{"formula": "DyLuCu2O4", "sg": "P-3m1", "xc": "optB86b-vdW", "calculated density [g/cc]": 7.31, "E_compound − E_competing phases [meV per atom]": 23}
{"formula": "monoclinic VO2F·H2O", "sg": "No. 7", "case": "scheme: MBD-FI, parts: layers", "xc": "HSE06 without dispersion (on r2SCAN+rVV10's structures)", "HSE06 exfoliation energy without dispersion correction [meV/Å^2]": 22.4}
{"formula": "rhombohedral MoAl3O6(0001) surface", "sg": "No. 148", "xc": "r2SCAN+U", "surface energy per unit area [J/m²]": 1.5}
{"formula": "hexagonal Zn9Ir15Co8", "sg": "No. 187", "xc": "DFT-r2SCAN", "volume per atom [Å^3/atom]": 13}
{"formula": "Sc7ZrN8", "sg": "Fm-3m", "xc": "DFT-r2SCAN", "magnetic moment per atom [μ_B/atom]": 0.0}
{"formula": "rhombohedral Cd2Ag2P3S9", "sg": "No. 155", "xc": "DFT-HSE06", "calculated energy band gap [eV]": 2.9}
{"formula": "monoclinic Ga12SbAs4P7", "sg": "No. 8", "xc": "DFT-HSE06", "calculated smallest direct gap [eV]": 1.31, "calculated E_g^SOC [eV]": 1.28}
{"formula": "orthorhombic Nb4Ca3RbO13", "sg": "No. 26", "case": "no spin", "xc": "DFT-r2SCAN", "volume per atom [Å^3/atom]": 14}
{"formula": "triclinic Hf11NiO24", "sg": "No. 2", "xc": "r2SCAN+U", "calculated density [g/cc]": 9.76, "E_compound − E_competing phases [meV per atom]": 58}
{"formula": "InAlCl4", "sg": "Pnma", "xc": "HSEsol", "calculated energy band gap [eV]": 4.8}
{"formula": "triclinic SnFe8Cs8Ge15O48", "sg": "No. 1", "xc": "r2SCAN+U", "volume per atom [Å^3/atom]": 18}
{"formula": "rhombohedral V3Al3O8", "sg": "No. 160", "xc": "DFT-r2SCAN", "E_form [eV atom⁻¹]": -2.9}
{"formula": "cubic Cu7CaO12(100) surface", "sg": "No. 204", "xc": "DFT-r2SCAN", "surface energy per unit area [J/m²]": 1.3}
{"formula": "monoclinic Al3Pt6Ge2Si(001) surface", "sg": "No. 4", "xc": "DFT-PBEsol", "surface energy per unit area [J/m²]": 1.6}
{"formula": "HgZr4N3", "sg": "P63/mmc", "case": "(10-12) surface", "xc": "DFT-r2SCAN", "electron work function [eV]": 3.3}
{"formula": "wurtzite zinc monosulfide", "sg": "No. 186", "xc": "r2SCANh", "magnetic moment per atom [μ_B/atom]": 0.0}